Computed values

| crystal | system | functional | average Mo–O(hydroxide) bond length [Å] | average Mo–OH₂ bond length [Å] | mean number of solute–H···OH₂ hydrogen bonds to the outer waters | average number of HBs accepted from the outer solvating waters |
|---|---|---|---|---|---|---|
| [Mo(OH)3(H2O)3]⁺ dissolved in water | octahedral, spin multiplicity 3 | B3LYP-D4/C-PCM with 12 explicit outer waters | 1.950 | 2.183 | 8 | 4.5 |